Calculated properties

PBEsol predicts that Cs₂Ge₂Cl₃Br₃ [No. 99] has a directional harmonic mean hole mass ⟨1/mh*⟩⁻¹ of 0.059 m_e. r2SCAN+rVV10 predicts that WMoO6 [Pmn21] (-1% biaxial strain in the (010) plane) has a directional harmonic mean hole mass ⟨1/mh*⟩⁻¹ of 1.726 m_e, a strain-induced change in total energy of 2.692 meV/atom and a mean biaxial stress (tension positive) of -3.406 GPa. PBEsol predicts that Si₃Ge₃N₈ [No. 146] (+3% axial strain in the [0001] direction) (remark: doubtful) has a directional harmonic mean hole mass ⟨1/mh*⟩⁻¹ of 1.286 m_e. r²SCAN predicts that InAl₅AsSb₅ [No. 8] has a directional harmonic mean hole mass ⟨1/mh*⟩⁻¹ of 0.188 m_e. PBE predicts that ZrSi₂O₆ [No. 15] (remark: doubtful) has a directional harmonic mean hole mass ⟨1/mh*⟩⁻¹ of 2.916 m_e. PBE gives SnSi₂O₆ [No. 21] (under 4 GPa pressure) (remark: doubtful) a directional harmonic mean hole mass ⟨1/mh*⟩⁻¹ of 1.789 m_e. PBE predicts that Zn₄S₃Se [No. 156] (uniaxial strain ∥ [0001]: +2%, transverse dimensions constant) has a directional harmonic mean hole mass ⟨1/mh*⟩⁻¹ of 0.385 m_e. r²SCAN gives Mg2Cd2CaZnS6 [Cm] (remark: doubtful) a directional harmonic mean hole mass ⟨1/mh*⟩⁻¹ of 0.805 m_e. PBEsol predicts that Au₂CaO₄ [No. 88] (at the lattice parameters of SrAu₂O₄) (remark: doubtful) has a directional harmonic mean hole mass ⟨1/mh*⟩⁻¹ of 2.245 m_e. PBEsol gives GaScLa₂O₆ [No. 123] (remark: doubtful) a directional harmonic mean hole mass ⟨1/mh*⟩⁻¹ of 0.784 m_e. LDA gives Ga₅YN₆ [No. 164] (remark: doubtful) a directional harmonic mean hole mass ⟨1/mh*⟩⁻¹ of 1.002 m_e. PBE predicts that In3AlO6 [R-3] (R3 order with 12% unlike pairs) (remark: doubtful) has a directional harmonic mean hole mass ⟨1/mh*⟩⁻¹ of 4.034 m_e. r²SCAN gives In2Ga3AlAs6 [P1] (+2.4% biaxial strain in the (001) plane, other dimensions held) a directional harmonic mean hole mass ⟨1/mh*⟩⁻¹ of 0.092 m_e, a strain-induced change in total energy of 13.52 meV/atom and a mean biaxial stress (tension positive) of 3.586 GPa. PBEsol predicts that SnHf₂Cd₃O₉ [No. 156] (remark: doubtful: the gap is so narrow that the bands may be inverted) has a directional harmonic mean hole mass ⟨1/mh*⟩⁻¹ of 5.385 m_e. PBEsol gives HgAgPS₃ [No. 9] a directional harmonic mean hole mass ⟨1/mh*⟩⁻¹ of 1.174 m_e. PBEsol gives Li₄Br₃Cl [No. 221] ([001], [110] shear strain component = +2.25%) a directional harmonic mean hole mass ⟨1/mh*⟩⁻¹ of 0.898 m_e, a strain-induced change in total energy of 0.626 meV/atom and a shearing stress of 0.469 GPa. PBE predicts that Sb₄GaVO₁₀ [No. 8] ((001) in-plane biaxial strain of -2.4%) (remark: doubtful) has a directional harmonic mean hole mass ⟨1/mh*⟩⁻¹ of 2.757 m_e. vdW-DF2 gives InAlN₂ [No. 8] ((001) in-plane biaxial strain of +1.5%) a directional harmonic mean hole mass ⟨1/mh*⟩⁻¹ of 0.439 m_e. PBE predicts that Ga3AlP4 [R3m] has a directional harmonic mean hole mass ⟨1/mh*⟩⁻¹ of 0.223 m_e. PBEsol predicts that AlGa₂YN₄ [No. 6] has a directional harmonic mean hole mass ⟨1/mh*⟩⁻¹ of 2.829 m_e. PBE predicts that Cu2ScAlO4 [C2/m] (-1% uniaxial strain along [010]) (remark: doubtful) has a directional harmonic mean hole mass ⟨1/mh*⟩⁻¹ of 1.227 m_e. PBEsol gives Mg₄S₂SeTe [No. 65] a directional harmonic mean hole mass ⟨1/mh*⟩⁻¹ of 0.345 m_e. LDA gives La₃Cs₃Si₂Br₄ [No. 9] a directional harmonic mean hole mass ⟨1/mh*⟩⁻¹ of 1.600 m_e. PBEsol gives HfZr2SiO8 [R-3m] (remark: doubtful) a directional harmonic mean hole mass ⟨1/mh*⟩⁻¹ of 1.383 m_e. PBE gives B-niobium pentoxide [No. 15] (+2% axial strain in the [010] direction) a directional harmonic mean hole mass ⟨1/mh*⟩⁻¹ of 2.878 m_e, a strain-induced change in total energy of 2.073 meV/atom and a uniaxial stress σ (positive in tension) of 2.897 GPa. LDA predicts that InB₃N₂As₂ [No. 44] has a directional harmonic mean hole mass ⟨1/mh*⟩⁻¹ of 0.573 m_e. GLLB-SC gives zinc blende gallium phosphide [No. 216] a directional harmonic mean hole mass ⟨1/mh*⟩⁻¹ of 0.240 m_e. When GaP (F-43m) is measured, the hole mass is 0.6 m_e (weighted average). GLLB-SC predicts that InCu₂ScO₄ [No. 164] (+2% axial strain in the [1-100] direction) (remark: doubtful) has a directional harmonic mean hole mass ⟨1/mh*⟩⁻¹ of 2.334 m_e. PBEsol gives ZnMgO₂ [No. 156] (+2% biaxial strain in (0001), no Poisson relaxation) a directional harmonic mean hole mass ⟨1/mh*⟩⁻¹ of 0.881 m_e, a strain-induced change in total energy of 8.544 meV/atom and a mean biaxial stress (tension positive) of 5.777 GPa. PBEsol predicts that Zn₃MgO₄ [No. 160] (-1% axial strain in the [1-100] direction) (remark: doubtful: the differences between the cells may be largely numerical noise or rounding) has a directional harmonic mean hole mass ⟨1/mh*⟩⁻¹ of 0.564 m_e. LDA predicts that SnPtTh [No. 216] (remark: doubtful) has a directional harmonic mean hole mass ⟨1/mh*⟩⁻¹ of 0.327 m_e. vdW-DF2 gives GeHf₅N₈ [No. 6] (remark: doubtful) a directional harmonic mean hole mass ⟨1/mh*⟩⁻¹ of 1.556 m_e.